DFT results

With BEEF-vdW, we obtain for Ge6Se5Te in C2/m (remark: doubtful: the gap is so narrow that the bands may be inverted) a direction-averaged hole mass mh (harmonic mean) of 0.081 mₑ. Calculations on CaAsP in Pna21 with DFT (r2SCAN) (remark: doubtful) yield a direction-averaged hole mass mh (harmonic mean) of 2.895 mₑ. Calculations on Ag4CuBr5 in R3m with DFT (PBEsol) yield a direction-averaged hole mass mh (harmonic mean) of 0.675 mₑ. Calculations on Cd3Be2Se5 in Imm2 with DFT (r2SCAN) yield a direction-averaged hole mass mh (harmonic mean) of 0.352 mₑ. Calculations on C6Al2Cl10N2S4 in P-1 (at 6 GPa) with r²SCAN+rVV10 (remark: doubtful) yield a direction-averaged hole mass mh (harmonic mean) of 3.493 mₑ. Calculations on C3H7PO2 in P-1 with rVV10 yield a direction-averaged hole mass mh (harmonic mean) of 2.391 mₑ. With PBEsol+D3(BJ), we obtain for Ga3Se2S in P3m1 (+1.5% (0001) biaxial strain, out-of-plane dimension fixed) a direction-averaged hole mass mh (harmonic mean) of 0.187 mₑ, an elastic strain energy of 3.754 meV/atom and a ⟨σ∥⟩ (tension positive) of 1.942 GPa. Calculations on silicon carbide (SiC) in P3m1 (+2.25% shear deformation between [11-20] and [0001]) with DFT (PBEsol) yield a direction-averaged hole mass mh (harmonic mean) of 0.603 mₑ, an optical transition energy (median) of 7.176 eV, an elastic strain energy of 2.588 meV/atom and a tangential stress of 3.560 GPa. When unstrained SiC (phase not stated) is measured, the hole mass is 1 m_e.